Q: What does HSE give for LaBiIn$_2$O$_6$ in Pmn2$_1$, no. 31?
A: The alloy formation enthalpy from the Pnma parent compounds BiInO$_3$ and LaInO$_3$ is 5.471 meV per atom.